Simulation summary

Crystal; Space group; System; Theory; Closest C-Zr contact [angstrom]; Distance from C to the nearest occupied ideal Zr lattice site [angstrom]; Separation between the carbon atom and the closest vacant zirconium lattice site [angstrom]
zirconium (Zr); P63/mmc; C bound to a monovacancy, C next to 6 Zr; r²SCAN; 2.24; 2.22; 3.9